* ScSrSbS [P4/nmm]: r2SCAN E_surf for the lowest-energy termination of the most easily formed face 0.41 J/m2, Φ (lowest-energy face, lowest-energy termination) 1.71 eV
* Cs2GaTaSe4S [P21]: r²SCAN+rVV10 ρ_calc 5.11 g/cc, formation energy with respect to competing phases 18 meV atom⁻¹, cohesive energy 4.18 eV/atom
* Sr2Ca3O9 [C2/m]: HSE06 theoretical direct band gap 5.31 eV, theoretical band gap in the presence of spin-orbit coupling 5.20 eV
* BiMg2Sb3I4 [R3m]: HSE06+D3 volume 33.0 Å³/atom
* La3Ge2 [R-3]: r2SCAN E_f -0.86 eV/atom
* WSb2O6 [P21/c]: r2SCAN total (electronic + ionic) dielectric constant 38.7
* ZnBeSe2 [Pmn21]: the study of doping limits (r²SCAN, against HSE06's band edges) depth of the n-type pinning level below the bottom of the conduction band 0.83 eV
* BaTi2O5 [Pnma]: r2SCAN net magnetization 0.00 Bohr magnetons per atom
* Al5Ga2Ru6Li4 [I4/mmm]: r2SCAN ρ_calc 6.03 g/cc, formation energy with respect to competing phases 31 meV atom⁻¹, cohesive energy 4.49 eV/atom, DOS at the Fermi level 0.65 per eV per atom
* Cr3Co2O12 [P21/c]: r2SCAN bulk modulus K 51 GPa
* CsKCa6Si2As2 [R3m]: r2SCAN ρ_calc 2.53 g/cc, formation energy with respect to competing phases 62 meV atom⁻¹, cohesive energy 3.18 eV/atom
* Al3CuO6(1 1 0) surface [C2]: r²SCAN+U (remark: may be polar) surface formation energy 1.78 J/m2
* YbNiRhAs2 [P4/nmm]: r2SCAN bulk modulus K 133 GPa
* type-I clathrate Ge(1 1 1) surface: r2SCAN surface formation energy 0.92 J/m2 [measured: Ge (Fd-3m): surface energy = 1.06 J/m² ((111) face, specific surface energy of cleavage plane, near liquid nitrogen temperature)]
* BeB2C2 [Pmmn]: r2SCAN E_f -0.15 eV/atom
* SnCs2Se3 [C2/m]: r²SCAN+rVV10 E_f -1.11 eV/atom
* TaHf2ScC4 [R-3m]: r2SCAN ρ_calc 10.79 g/cc, formation energy with respect to competing phases 60 meV atom⁻¹, cohesive energy 7.79 eV/atom, DOS at the Fermi level 0.21 per eV per atom
* full-Heusler AlNbFe2: r2SCAN ρ_calc 7.58 g/cc, formation energy with respect to competing phases 18 meV atom⁻¹, cohesive energy 5.06 eV/atom
* Zr18K8N27 [P-3m1]: r2SCAN volume 14.6 Å³/atom
* Pd5Na(30-31) surface [P6/mmm]: r2SCAN surface formation energy 1.25 J/m2
* Rb3KPd2Te2O10 [P21/m]: r2SCAN net magnetization 0.00 Bohr magnetons per atom
* YTiGe [P4/nmm]: HSE06 theoretical energy band gap 0.00 eV
* LiMgOF [P4/mmm]: r2SCAN ρ_calc 3.13 g/cc, formation energy with respect to competing phases 59 meV atom⁻¹, cohesive energy 4.77 eV/atom
* Bi10Ge4O23 [P1]: r2SCAN net magnetization 0.00 Bohr magnetons per atom
* IrKSeS(10-10) surface [P-3m1]: r2SCAN valence band maximum below the vacuum level 3.63 eV
* Cu4NdP2 [Pnnm]: LDA (remark: 4f moments left out) net magnetization 0.00 Bohr magnetons per atom
* AgNaGeF6 [Pnn2]: HSE06 theoretical direct band gap 5.00 eV, theoretical band gap in the presence of spin-orbit coupling 4.87 eV, ρ_calc 3.57 g/cc, formation energy with respect to competing phases 14 meV atom⁻¹
* In3Ag8 [C2/m], neutral V(In): r2SCAN ΔM_tot per vacancy 0.00 μ_B
* M'-TaYO4(0 1 0) surface, against: SiC: band alignment (HSE06, as a correction to r²SCAN) HSE06 conduction band offset relative to cubic SiC 1.44 eV, hole barrier height Φh from cubic-phase SiC (HSE06) 2.10 eV, minimum band offset relative to cubic SiC at the most stable surface (HSE06) 1.44 eV
* MgHfSe3 [R-3]: HSE06 theoretical energy band gap 2.01 eV
* ZrNi6In2Ga4 [P6/mmm]: r²SCAN+rVV10 maximum local magnetic moment 0.10 μ_B, saturation magnetic polarisation Js 0.03 T, abs(P(EF)) 6 %
* G-phase Ni16Sc6Ge7: r2SCAN modulus of elasticity in shear 77 GPa, elastic modulus 199 GPa